When a scandium-on-silicon substitution next to a magnesium-on-silicon substitution (Sc(Si)–Mg(Si)) in 4H-SiC (P63mc, #186) (in its lowest form at each charge) is calculated with HSE06 hybrid DFT (remark: the spin is unsure; not checked against measurements), the relaxation volume (charge 0) is 16.9 Å³, the slope of the formation energy with tensile biaxial strain in the (001) plane (charge 0) is -482 meV/%, the slope of the formation energy with tensile strain under uniaxial stress along [100] (charge 0, minimum over orientations) is -192 meV/% and the slope of the formation energy with tensile strain under uniaxial stress along [100] (charge 0, maximum over orientations) is -189 meV/%.
We ran r2SCAN meta-GGA on the N primary knock-on atom (PKA) in Si2N2O (sinoite structure, axes c < b < a, bonded to 3 Si, 200-atom cell at 0 K, kicked about 3° off [010], 26° from pointing at a bonded neighbour, on a line that passes 0.6 Å from the N atom 2.8 Å ahead, one trajectory after a recoil of 27.1 eV) (remark: not checked against measurements) and found that its energy stored in the relaxed damage is 7.34 eV.
We ran HSE06 + one-dimensional multiphonon theory on a selenium self-interstitial (Se(i)) in cubic ZnSe (net spin 1 μB at charge +1 and 0 μB at charge 0) (remark: from an extrapolated curve; such values missed their lab check badly, and real capture can be far faster) and found that its direct multiphonon capture cross-section at 300 K (hole capture at charge 0) is 4.1e-16 cm², its direct multiphonon capture cross-section at 150 K (hole capture at charge 0) is 5.7e-16 cm², its direct multiphonon capture cross-section at 450 K (hole capture at charge 0) is 3.2e-16 cm², its direct multiphonon capture coefficient at 300 K (hole capture at charge 0) is 5e-09 cm³/s and its activation energy of the capture cross-section near 300 K (hole capture at charge 0) is -0.02 eV.
We ran r²SCAN+rVV10 on polar o-ZrO2 with 6.25% of the cations replaced by Sn ((001) film at -2% biaxial strain, one quasi-random Zr30Sn2O64 cell) and found that its volume per cation site is 32.98 Å³, its mean polar displacement of the anions from their fluorite sites is 0.302 Å and its mean in-plane stress (positive if tensile) is -9.5 GPa.
When BH2 adsorbed on a Rh(111) slab already carrying 2.5 Me-amd per nm² (1.57 nm² cell, Me-amd: N,N'-dimethylacetamidinate) is calculated with optB88-vdW//rev-vdW-DF2 (remark: the same calculation in rev-vdW-DF2 missed its lab check on clean surfaces), the formation energy (against BH3(g) and H2(g)) is -2.15 eV.
We ran binary-encounter-Bethe (BEB) theory on G0W0 levels//ωB97X-D3(BJ) on gaseous RuO2I2 (name: diiododioxoruthenium) (remark: not checked against measurements) and found that its total electron-impact ionization cross section at 10 eV is 0.112 Å², its total electron-impact ionization cross section at 12 eV is 1.36 Å², its total electron-impact ionization cross section at 15 eV is 4.08 Å², its total electron-impact ionization cross section at 20 eV is 8.26 Å², its total electron-impact ionization cross section at 30 eV is 13.6 Å² and its total electron-impact ionization cross section at 50 eV is 17.4 Å².
We ran PBEsol on HSE06 geometries on an O vacancy with added 2 H (charge +4; at the interface; nearest its centre are O at 1.6 Å, In at 1.7 Å and O at 2.3 Å) in a stack of amorphous HfO2 on amorphous In3GaZn2O8 (remark: atoms' shifts narrowly missed their lab check; one small model of the interface; includes a wider rearrangement of the stack; the passivant doesn't stay bonded at the defect) and found that its initial-state O 1s binding-energy shift caused by the defect (one atom 1.6 Å from the defect's centre) is 1.34 eV, its initial-state In 3d binding-energy shift caused by the defect (one atom 1.7 Å from the defect's centre) is 0.97 eV, its initial-state O 1s binding-energy shift caused by the defect (one atom 2.3 Å from the defect's centre) is 1.35 eV, its initial-state Hf 4f binding-energy shift caused by the defect (one atom 2.3 Å from the defect's centre) is 0.78 eV, its initial-state O 1s binding-energy shift caused by the defect (one atom 2.6 Å from the defect's centre) is 0.70 eV and its initial-state O 1s binding-energy shift caused by the defect (one atom 2.7 Å from the defect's centre) is 0.99 eV.
When an O atom (bonded to 3 Ga; 2.73 Å from the defect) at an O vacancy holding one H (charge +1; as H on metal; the missing O was bonded to 3 Ga; nearest metals Ga at 1.6 Å, Ga at 2.8 Å, Ga at 3.0 Å, Ga at 3.1 Å and Ga at 3.3 Å) in amorphous Ga2O3 (a-Ga2O3) is calculated with LAK on r²SCAN geometries (remark: such values missed their lab check; a learned potential made the glass), the quadrupole coupling C_Q of ¹⁷O is 4.81 MHz.
When the band of the Ti-Cl stretch of Cl bonded to Mo and Ti (one mode per cell) at the reacting site after the step TiCl3* → TiCl2* + Cl* (earlier: TiCl4 dissociates at its bond to Cl) on bare Mo(110) (1.1 nm² cell) is calculated with DFT (PBEsol) (remark: such values missed their lab check in r2SCAN+rVV10; the product may have lower forms), the harmonic wavenumber is 361 cm-1.
We ran ωB97M-V/C-PCM//B3LYP-D4 on the cleavage of the Si-N bond in Si(OH)3-NHSiH3 (a Si3N4 model cluster) by aqueous F⁻ (6 further explicit waters, etchant at 1 mol/L, associative path) (remark: this method missed its lab check) and found that its Gibbs energy of the reactant complex relative to the separated reactants (25 °C) is 0.5 kJ/mol, its Gibbs energy of the first transition state relative to the separated reactants (Si-F forms, 25 °C) is 31.7 kJ/mol, its Gibbs energy of the first intermediate relative to the separated reactants (adduct, 25 °C) is 18.2 kJ/mol, its Gibbs energy of the second transition state relative to the separated reactants (H transfer, 25 °C) is 47.2 kJ/mol, its Gibbs energy of the second intermediate relative to the separated reactants (adduct, 25 °C) is 38.3 kJ/mol and its Gibbs energy of the third intermediate relative to the separated reactants (adduct, 25 °C) is 32.5 kJ/mol.
When an O atom (of a hydroxyl; neighbours Ga at 1.90 Å (which has 4 O), Ga at 1.94 Å (4 O); H at 0.979 Å; 0.98 Å from the defect) at interstitial H (charge +1; as a hydroxyl; nearest metals Ga at 2.4 Å, Ga at 2.4 Å, Ga at 3.0 Å, Ga at 3.1 Å and In at 3.4 Å) in a-In-Ga-O (cation ratio In:Ga = 1:2) is calculated with LAK with a full core hole on r²SCAN geometries (remark: such values missed their lab check; a learned potential made the glass), the shift of the onset of the O K-edge absorption (relative to the same atom without the defect) is 2.87 eV and the shift of the centroid of the O K-edge absorption (relative to the same atom without the defect) is 0.94 eV.
When an O atom (of a hydroxyl; neighbours Ga at 2.01 Å (which has 4 O), Ga at 2.01 Å (3 O); H at 0.970 Å; 0.97 Å from the defect) at interstitial H (charge -1; as a hydroxyl; nearest metals Ga at 2.4 Å, Ga at 2.5 Å, Ga at 2.6 Å, Ga at 3.1 Å and Ga at 3.2 Å) in a-Ga-Zn-O (cation ratio Ga:Zn = 5:1) is calculated with r2SCAN meta-GGA (remark: such values missed their lab check; a learned potential made the glass; metals trap two of the electrons; includes a lasting rearrangement of the glass), the quadrupole coupling C_Q of ¹⁷O is -6.76 MHz and the field-gradient asymmetry η is 0.43.
When the aqueous conversion of [LaBr(H2O)7]²⁺ (dodecahedral, singlet) to [LaBr(H2O)8]²⁺ (capped square antiprismatic, singlet) (balanced by liquid water) is calculated with ωB97M-V/SMD//B3LYP-D4 with 12 explicit outer waters and a learned potential's vibrations (remark: not checked against measurements; unsure by about 10 kJ/mol; a species often fell apart among outer waters), the standard Gibbs energy change at 25 °C is 15.0 kJ/mol.
When the etch step (*Cl)2(*O)TiCl2 → the surface without it + TiCl4(g) (TiCl4 leaving; once the site has reacted with 4 HCl) on pristine anatase TiO2(001) (1.28 nm² cell) is calculated with RPBE//r²SCAN+rVV10 (remark: not checked against measurements; it's only for a move to another site; the surface is metastable, as it has a lower form), the reaction energy (to the adsorbed products, before desorption) is 0.67 eV.
When an H atom (of a hydroxyl; nearest O at 0.985 and 2.54 Å; its O has Zn at 2.06 Å (which has 4 O), In at 2.17 Å (5 O), In at 2.50 Å (6 O); H at 1.62 Å) at two interstitial H from a split H2 (charge 0; as one H on metal and a hydroxyl; the metals nearest to either H are Zn at 1.7 Å, Zn at 1.8 Å, Zn at 2.2 Å, In at 2.6 Å and In at 2.8 Å) in amorphous mixed oxide of indium, gallium and zinc in the atomic proportions 2:1:3 is calculated with LAK on r²SCAN geometries (remark: such values missed their lab check, which had only other elements; a learned potential made the glass), the quadrupole coupling C_Q of ²H is 0.238 MHz and the field-gradient asymmetry η is 0.07.
When Ru2Al3 (I4/mmm, #139) (Os2Al3-type structure, in shear on (110) along [1-10], other stresses relaxed) is calculated with r2SCAN meta-GGA, the stiffness of the softest long-wavelength acoustic wave (at 17.5% shear strain) is 43.6 GPa.
When Li on Al's site next to Zn on Al's site in wurtzite AlN (P63mc) (charge -1, spin 1, about Cs symmetry, nucleus: N with 2 Al at 1.86 Å, 1 Zn at 1.98 Å and 1 Li at 2.15 Å, 3.49 Å from the atom with the most spin) is calculated with r²SCAN on HSE06 geometries (remark: in a test radical the isotropic part was over 25% off the all-electron value), the isotropic ¹⁴N hyperfine coupling a is 20.7 MHz and the axial ¹⁴N hyperfine coupling b (A∥ = a + 2b) is 15.8 MHz.
We ran rev-vdW-DF2 on the reaction Ru(C6H6)(chd)* → Ru(C6H6)* + chd* on Ru(10-15) precovered with 5.9 NH per nm² (1.69 nm² cell, chd: 1,3-cyclohexadiene) (remark: this method missed its lab check on clean surfaces' barriers; the layer rearranges into a higher form than its reference, and a lower one may exist; the barrier may be far too high, as the path may not begin at the reactant's lowest pose; the search may have missed a lower arrangement of the layer; DFT didn't follow the whole path) and found that its activation barrier from the adsorbed reactant is 0.98 eV.
When Ti on Hf's site in HfO2 (Pca21) (charge -2, spin 1, about C1 symmetry, nucleus: O with 3 Hf at 2.03 to 2.14 Å, 3.55 Å from the atom with the most spin) is calculated with HSE06 hybrid DFT (remark: the electron may be partly the host's own), the net p spin on the atom (in its PAW sphere) is 0.004 electrons.
We ran harmonic transition-state theory on RPBE//rev-vdW-DF2 on the RuCl2(CO)3* → RuCl(CO)3* + Cl* reaction on Ru-precovered (16.5 Ru/nm²) RuSi(110) of CsCl type with Ru/Si termination (0.97 nm² cell) (remark: the program warned about an electronic state; an adsorbed state may be short-lived; it may split as it lands; no saddle, as the path falls straight to the products; may be too fast, as any rise to the separated fragments isn't counted; further bonds break past the saddle) and found that its log10 of the forward rate constant in s⁻¹ (200 °C) is 11.1, its log10 of the forward rate constant in s⁻¹ (300 °C) is 11.3 and its log10 of the forward rate constant in s⁻¹ (400 °C) is 11.4.
When the reaction Mo((CH3)3CNH)((CH3)3CN)(NH)* → Mo((CH3)3CNH)((CH3)3CN)N* + H* on Mo/N-terminated β-Mo2N(001) is calculated with optB88-vdW//rev-vdW-DF2 (remark: the same calculation in rev-vdW-DF2 missed its lab check), the activation barrier from the adsorbed reactant is 0.93 eV.
We ran r²SCAN+rVV10 on Re on Cd's site in wurtzite CdS (P63mc) and found that its Bader charge of the Re atom (defect charge +3) is 1.41 e, its Bader charge of the Re atom (defect charge +2) is 1.27 e and its Bader charge of the Re atom (defect charge +1) is 1.11 e.
When ligand exchange between [Ge(C2H4NO2)(OH)5]²⁻ and C2H5NO2 in water (yielding [Ge(C2H4NO2)2(OH)4]²⁻ + H2O) (ligand, in any protonation state: glycinate) is calculated with ωB97M-V/C-PCM//B3LYP-D4 with no outer waters (remark: not checked against measurements, and ωB97M-V/SMD's mean absolute error on binding constants is 9.3 log units), the log10 of the equilibrium constant at 25 °C is 5.0.
We ran HSE06 hybrid DFT on a zinc-on-tin substitution next to an antimony-on-tin substitution (Zn(Sn)–Sb(Sn)) in tetragonal rutile SnO2 (charge 0, spin 1/2, about Cs symmetry, nucleus: Sn with 6 O at 2.02 to 2.10 Å, 4.8 Å from the atom with the most spin, mean of 2 alike) (remark: the isotropic part lacks core polarization) and found that its principal ¹¹⁹Sn hyperfine value (smallest in size) is 10.9 MHz, its principal ¹¹⁹Sn hyperfine value (middle in size) is 13.4 MHz and its principal ¹¹⁹Sn hyperfine value (largest in size) is 13.5 MHz.
We ran HSE06 hybrid DFT on interstitial O near the interface of orthorhombic Hf0.5Zr0.5O2(100) on amorphous SiO2 (3.0 Å into the orthorhombic Hf0.5Zr0.5O2 from interface 2, bonded to 1 Hf + 2 Zr at charge +1, bonded to 1 Hf + 2 Zr at charge -2) (remark: one site in one model; the defect moves or rebonds away from this site; its depth differs with its charge) and found that its net spin moment (charge state +1) is 1 μB, its length of the O atom's shortest bond, to Zr (charge state +1) is 2.022 Å, its intrinsic atomic orbital (IAO) charge of the O atom (charge state +1) is -0.81 e and its largest Hirshfeld spin of one atom, on O (charge state +1) is 0.58 μB.
We ran LAK on r²SCAN geometries on an O atom (bonded to 1 Ga and 3 Zn; 3.39 Å from the defect) at an O vacancy holding one H (charge +1; as H on metal; the missing O was bonded to 4 Zn; nearest metals Zn at 2.0 Å, Zn at 2.0 Å, Zn at 2.9 Å, Zn at 2.9 Å and Zn at 3.3 Å) in amorphous mixed oxide of indium, gallium and zinc in the atomic proportions 1:3:6 (remark: such values missed their lab check; a learned potential made the glass) and found that its quadrupole coupling C_Q of ¹⁷O is 2.98 MHz.
When a neighbouring Hf_W + O_Se defect pair in a free-standing 2H-WSe2 monolayer is calculated with rev-vdW-DF2 (remark: not checked against measurements), the binding energy (positive if they attract) (between neutral defects) is 0.50 eV.
When a missing arsenic atom next to a silicon-on-arsenic substitution (V(As)–Si(As)) in zinc blende GaAs (F-43m, #216) (net spin 0 μB at charge +2 and 1 μB at charge +1) is calculated with DD-r²SCAN (remark: one charge is never the lowest (negative U); such values missed their lab check), the vertical emission energy if radiative (electron capture at charge +2) is 0.59 eV and the vertical photoionization energy (hole release from charge +2) is 0.76 eV.
We ran binary-encounter-Bethe (BEB) theory on G0W0 levels//ωB97X-D3(BJ) on gaseous CFI (name: fluoroiodomethylene) (remark: not checked against measurements) and found that its total electron-impact ionization cross section at 10 eV is 0.00829 Å², its total electron-impact ionization cross section at 12 eV is 0.651 Å², its total electron-impact ionization cross section at 15 eV is 1.88 Å², its total electron-impact ionization cross section at 20 eV is 3.60 Å², its total electron-impact ionization cross section at 30 eV is 5.99 Å² and its total electron-impact ionization cross section at 50 eV is 7.75 Å².
When the band of the Si-O stretch of OH bonded to Si (the higher in wavenumber of 2 such; 2 modes per cell) at the reacting site after the step O-H* + Hf(NEtMe)4 → O-Hf(NEtMe)3* + HNEtMe on amorphous SiO2 with 4.1 OH/nm² (1.5 nm² cell) is calculated with rev-vdW-DF2 (remark: one small patch, and a learned potential made the glass; the product may have lower forms), the mean length of the stretching bonds is 1.621 Å.
When the reaction Sr* + 2 F* + iPrOH(g) → Sr vacancy + SrF(OiPr)(g) + HF(g) at a top Sr atom (originally bonded to 7 F) on SrF2(111) (1.29 nm² cell) is calculated with rev-vdW-DF2//r²SCAN+rVV10 (remark: r2SCAN+rVV10 missed its lab check on which materials etch), the overall reaction energy per atom removed is 6.90 eV.
When a hydrogen interstitial next to a silicon-on-aluminum substitution (H(i)–Si(Al)) in alpha-Al2O3 (R-3c, #167) (net spin 1 μB at charge -1 and 0 μB at charge -2, in a metastable form at charge -2) is calculated with DD-r²SCAN, the transition level above valence band (-1/-2) is 8.47 eV and the transition level below conduction band (-1/-2) is 1.68 eV.